Calculated properties

Calculations on a surface Al atom (bonded to 6 Ni and 3 Al, and to O of the adsorbate; 0.2 Å above the adsorbate-free surface's top heavy atom; one of 2 alike) beside intact adsorbed Si(OEt)4 on NiAl(110) (clean surface) (at a coverage of 1.08/nm²) with r2SCAN on r2SCAN+rVV10 geometries (remark: partly dissociated, with a bond stretched by over 18%) yield a Bader charge on Al in the ground state of 1.86 e, a net Bader charge of the core-ionized aluminum atom, core-hole charge included of 0.55 e and a full span of initial-state Al 2p3/2 XPS shifts within the set of like atoms (highest − lowest) of 0.31 eV.

With optB88-vdW//r2SCAN+rVV10, we obtain for H2O adsorbed on a full inhibitor layer of HCOOH (bound by HCOOH + NH2* → CHO2* + NH3; 4.3 per nm²) on a-Si$_3$N$_4$ surface bearing 4.3 NH$_2$ groups and 4.3 NH groups per nm² (1.16 nm² of surface per supercell) (remark: r2SCAN+rVV10 missed its lab check on layers' densities and losses; one patch of a glass that a learned potential made; the slab has a lower form) a molecular E$_{ads}$, negative for exothermic adsorption of -0.51 eV.

With harmonic transition-state theory on rev-vdW-DF2, we obtain for the O-transfer step from adsorbed RuO(C$_6$H$_6$) to the Ru(10-15) surface, RuO(C$_6$H$_6$)* → Ru(C$_6$H$_6$)* + O* (remark: this method missed its lab check on barriers; the barrier may be too low, as DFT didn't follow the whole path) a log10 of the reverse rate coefficient in s⁻¹ per surface site at 300 °C, for unit coverages of the reacting species of 5.4.

Calculations on the gas-phase dissociative electron attachment e⁻ + CH2(SiMe3)2 → (CH3)3SiCH2Si(CH2)(CH3)2⁻ + H (parent molecule: bis(trimethylsilyl)methane) with r2SCAN-D4//ωB97X-D3(BJ) (remark: not checked against measurements) yield a thermochemical threshold at 0 K of 3.20 eV.

With rev-vdW-DF2, we obtain for one Rh atom replacing one Si atom 0.5 Å under the Si-terminated (112) face of MoSi$_2$ in its tetragonal form (remark: metastable, as a structure with a displaced host atom lies lower) a Rh height above the topmost atoms of the clean surface of -0.12 angstrom, an off-centre displacement of the rhodium atom of 0.36 angstrom, a Rh–Si nearest-neighbour distance of 2.34 angstrom, a Rh–Mo nearest-neighbour distance of 2.76 angstrom, a Bader charge on Rh of -0.79 e and a greatest distance moved by a host atom of 0.54 angstrom.

Calculations on the Au$_{\mathrm{i}}$ defect in monoclinic InGaZnO$_4$ (IGZO) in P2/m, monoclinic (cation-ordered cell, lowest-energy image of the migration path) with HSE06 (remark: depends on the cell's size; a rival form or path lies close; not checked against measurements) yield a relaxation volume of the defect with charge +1, electron chemical potential at the VBM of 28.3 Å3 and a relaxation volume in charge state +1 with the Fermi level at the conduction band minimum of 32.0 Å3.

Calculations on the gas-phase reaction Ir(Me-amd)3 + H2O → Ir(OH)(Me-amd)2 + HMe-amd (Me-amd: N,N'-dimethylacetamidinato) with transition-state theory on r2SCAN-D4//PBE0-D3(BJ) (remark: not checked against measurements; the saddle lies below the separated products; the barrier from the reactants' complex may be much higher) yield a common logarithm of the pseudo-unimolecular rate constant in s⁻¹ at 200 °C with the co-reactant at 100 Pa of -4.7, a common logarithm of the pseudo-unimolecular rate constant in s⁻¹ at 300 °C with the co-reactant at 100 Pa of -3.7 and a common logarithm of the pseudo-unimolecular rate constant in s⁻¹ at 400 °C with the co-reactant at 100 Pa of -2.9.

Calculations on the reaction Zn(acac)2* → Zn vacancy + Zn(acac)2(g) at a top Zn atom (originally bonded to 4 Cl) on δ-ZnCl2(100) (1.82 nm² cell) with rev-vdW-DF2//r2SCAN+rVV10 (remark: not checked against measurements) yield an E$_{des}$(etch product) of 1.50 eV.